Q: What does hybrid DFT (HSE06) give for SnMg4O5 (tin magnesium oxide) (space group I4/mmm, tetragonal) (remark: doubtful: it includes the strain energy of another functional's geometry)?
A: The formation energy is -2.2 eV/atom.

Task: estimate the DFT (PBEsol) result for NbPtAg3Pd intermetallic (space group C2/m, monoclinic).
Answer: formation energy -0.1 eV/atom

Q: What does RPA@r2SCAN give for CsLiZnS2 (space group I-4m2) (remark: doubtful: it includes the strain energy of another functional's geometry)?
A: The formation energy is -1.4 eV/atom.

Task: estimate the r2SCAN+rVV10 result for SrPbPBr (space group R3m, rhombohedral).
Answer: formation energy -1.4 eV/atom